Computed values

Q: What does optB88-vdW//rev-vdW-DF2 give for the surface reaction CH3N(C)CH2CH2N(C)CH3_ads → CH3N(C)CH2CH2N(C)CH2_ads + H_ads on CoAl(110), Al/Co termination (remark: the same calculation in rev-vdW-DF2 missed its lab check)?
A: The activation barrier from the adsorbed reactant is 1.40 eV.

Task: estimate the optB88-vdW//rev-vdW-DF2 result for SiH* dissociation into H* and Si* on F-covered Ru(0001) (11.8 F atoms nm⁻²) (1.02 nm² cell) (remark: the same calculation in rev-vdW-DF2 missed its lab check on clean surfaces' barriers; an adsorbed state may be short-lived; only an estimate, as no saddle converged).
Answer: activation barrier from the adsorbed reactant 0.75 eV

Q: What does rev-vdW-DF2 give for the surface reaction Rh(acac)(CO)2(ads) → Rh(CO)2(ads) + acac(ads) on Rh(211) (acac: acetylacetonate) (remark: this method missed its lab check)?
A: The activation barrier from the adsorbed reactant is 0.33 eV and the energy of the transition state relative to the gas-phase reactant is -3.79 eV.

Q: What does optB88-vdW//rev-vdW-DF2 give for the reaction Mo(CH2CHCH2)Cp(CO)2* → Mo(CH2CHCH2)(CO)2* + (Cp)* on Mo(110) precovered with 2.9 CH2CHCH2 per nm² (1.75 nm² cell) (remark: the same calculation in rev-vdW-DF2 missed its lab check on clean surfaces' barriers; the layer rearranges into a higher form than its reference, and a lower one may exist; an adsorbed state may be short-lived; the search may have missed a lower arrangement of the layer; a lower path may have been missed; only an estimate, as no saddle converged; DFT didn't follow the whole path)?
A: The activation barrier from the adsorbed reactant is 3.00 eV.

Task: estimate the rev-vdW-DF2 result for *IrH(CO)2 → *Ir(CO)2 + *H over Ir(111) (remark: this method missed its lab check).
Answer: activation barrier from the adsorbed reactant 0.18 eV

Task: estimate the rev-vdW-DF2 result for the reaction Ti(N(CH3)2)Cl* → TiCl* + N(CH3)2* on Al-terminated γ-TiAl(110) (remark: this method missed its lab check).
Answer: activation barrier from the adsorbed reactant 1.09 eV

Task: estimate the rev-vdW-DF2 result for the transfer of one N(CH3)2 ligand from adsorbed Al(N(CH3)2)2(Me-amd) to the Al/Sc-terminated Al3Sc(111) surface to leave adsorbed Al(N(CH3)2)(Me-amd) (Me-amd: N,N'-dimethylacetamidinate) (remark: this method missed its lab check; the barrier may be too low, as DFT didn't follow the whole path).
Answer: activation barrier from the adsorbed reactant 0.36 eV and energy of the transition state relative to the gas-phase reactant -1.47 eV

Q: What does rev-vdW-DF2 give for the reaction Ir(EtCp)* → Ir(cyclo[C(CHCH3)CHCHCHCH])* + H* on Si-terminated IrSi(011) (axes b < a < c) (remark: this method missed its lab check; the barrier may be too low, as DFT didn't follow the whole path)?
A: The activation barrier from the adsorbed reactant is 0.85 eV.

Q: What does RPBE//rev-vdW-DF2 give for N–O bond scission of NO* to N* + O* over the Co/Si termination of CoSi2(110)?
A: The activation barrier from the adsorbed reactant is 0.64 eV.

Q: What does rev-vdW-DF2 give for AlH2(ads) → AlH(ads) + H(ads) on Al-terminated Al3Ti(110) (remark: this method missed its lab check)?
A: The activation barrier from the adsorbed reactant is 0.30 eV.

Q: What does rev-vdW-DF2 give for Ti(CH3)Cl3* → TiCl3* + CH3* on Si-terminated C54-TiSi2(111) (remark: this method missed its lab check; the surface itself rearranges)?
A: The activation barrier from the adsorbed reactant is 0.16 eV and the energy of the transition state relative to the gas-phase reactant is -0.95 eV.

Q: What does optB88-vdW//rev-vdW-DF2 give for Mo(CO)* dissociation to Mo* + CO* over Si-terminated Mo5Si3(110) (remark: the same calculation in rev-vdW-DF2 missed its lab check)?
A: The activation barrier from the adsorbed reactant is 1.30 eV.

Task: estimate the r2SCAN+rVV10//rev-vdW-DF2 result for the reaction SiH3N(CH3)2* → N(CH3)2* + SiH3* on Si-terminated tetragonal MoSi2(112) precovered with 12.1 O per nm² (1.24 nm² cell) (remark: the same calculation in rev-vdW-DF2 missed its lab check on clean surfaces' barriers; the surface itself rearranges; the layer has a lower arrangement that the search missed; may include a further rebuilding of the surface).
Answer: activation barrier from the adsorbed reactant 1.45 eV

Q: What does optB88-vdW//rev-vdW-DF2 give for *WO2I2 → *WOI2 + *O over W(110) (remark: the same calculation in rev-vdW-DF2 missed its lab check)?
A: The activation barrier from the adsorbed reactant is 0.65 eV and the energy of the transition state relative to the gas-phase reactant is -4.63 eV.

Task: estimate the rev-vdW-DF2 result for the reaction Ni(iPr-dad)* → Ni(CH3CH(CH3)NCHCHNC(CH3)CH3)* + H* on Ni(111) (iPr-dad: 1,4-diisopropyl-1,4-diazabutadiene) (remark: this method missed its lab check).
Answer: activation barrier from the adsorbed reactant 0.56 eV

Q: What does optB88-vdW//rev-vdW-DF2 give for *CH2C(O)CHN(CH2)CH2O → *CH2N(CH2)CHC(CH2)O + *O over Cu(111) (remark: the same calculation in rev-vdW-DF2 missed its lab check)?
A: The activation barrier from the adsorbed reactant is 0.62 eV.

Q: What does RPBE//rev-vdW-DF2 give for the reaction cyclo[C(CH3)(SiH3)CHCHCHCH]* → cyclo[C(CH3)(SiH2)CHCHCHCH]* + H* on Si-terminated PtSi(011) (axes b < a < c) (remark: the barrier may be too low, as DFT didn't follow the whole path)?
A: The activation barrier from the adsorbed reactant is 0.42 eV and the energy of the transition state relative to the gas-phase reactant is -0.02 eV.

Q: What does rev-vdW-DF2 give for CH3NH(ads) → CH2NH(ads) + H(ads) on Al-terminated Al3Ta(110) (remark: this method missed its lab check)?
A: The activation barrier from the adsorbed reactant is 1.84 eV.

Task: estimate the optB88-vdW//rev-vdW-DF2 result for the reaction CH2C* → CHC* + H* on Al/Ni-terminated NiAl(110) (remark: the same calculation in rev-vdW-DF2 missed its lab check).
Answer: activation barrier from the adsorbed reactant 0.93 eV

Q: What does optB88-vdW//rev-vdW-DF2 give for the surface reaction CH3CH2CH2_ads → CH3CHCH2_ads + H_ads on RhAl(110), Al/Rh termination (remark: the same calculation in rev-vdW-DF2 missed its lab check)?
A: The activation barrier from the adsorbed reactant is 0.60 eV.

Q: What does r2SCAN+rVV10//rev-vdW-DF2 give for the reaction cyclo[CH2CH2CH2CH2CH2]* → cyclo[CH2CH2CH2CH2CH]* + H* on Co(0001) (remark: the same calculation in rev-vdW-DF2 missed its lab check)?
A: The activation barrier from the adsorbed reactant is 0.91 eV and the energy of the transition state relative to the gas-phase reactant is 0.30 eV.

Q: What does rev-vdW-DF2 give for dissociation of adsorbed cyclo[CH(SiCl)CHCHCHCH] into cyclo[CH(Si)CHCHCHCH]* and Cl* on Ni/Si-terminated NiSi(111) (remark: this method missed its lab check)?
A: The activation barrier from the adsorbed reactant is 0.41 eV.

Task: estimate the r2SCAN+rVV10//rev-vdW-DF2 result for the reaction Ti(NH3)CpCl3* → Ti(NH3)CpCl2* + Cl* on N/Ti-terminated TiN(100) (remark: the same calculation in rev-vdW-DF2 missed its lab check).
Answer: activation barrier from the adsorbed reactant 0.55 eV

Q: What does optB88-vdW//rev-vdW-DF2 give for the surface reaction NHNH_ads → NHN_ads + H_ads on HfN(100), Hf/N termination (remark: the same calculation in rev-vdW-DF2 missed its lab check; the program warned about an electronic state)?
A: The activation barrier from the adsorbed reactant is 1.30 eV and the energy of the transition state relative to the gas-phase reactant is -1.92 eV.

Task: estimate the optB88-vdW//rev-vdW-DF2 result for the reaction SiC* → C* + Si* on Si-terminated Mo3Si(110) (remark: the same calculation in rev-vdW-DF2 missed its lab check).
Answer: activation barrier from the adsorbed reactant 0.90 eV

Q: What does optB88-vdW//rev-vdW-DF2 give for CHNH* → CH* + NH* on Al-terminated θ-CuAl2(001) (remark: the same calculation in rev-vdW-DF2 missed its lab check)?
A: The activation barrier from the adsorbed reactant is 0.91 eV.

Task: estimate the optB88-vdW//rev-vdW-DF2 result for HCO(ads) → CH(ads) + O(ads) on Si-terminated TaSi2(10-12) (remark: the same calculation in rev-vdW-DF2 missed its lab check).
Answer: activation barrier from the adsorbed reactant 0.20 eV

Q: What does rev-vdW-DF2 give for the reaction SiCl2N(CH3)2* → SiClN(CH3)2* + Cl* on Si-terminated ZrSi2(021) (axes c < a < b) (remark: this method missed its lab check; the barrier may be too low, as DFT didn't follow the whole path)?
A: The activation barrier from the adsorbed reactant is 0.23 eV.

Q: What does rev-vdW-DF2 give for the surface reaction HCHO_ads → CH2_ads + O_ads on CoSi(100), Co/Si termination (remark: this method missed its lab check)?
A: The activation barrier from the adsorbed reactant is 0.67 eV and the energy of the transition state relative to the gas-phase reactant is -0.81 eV.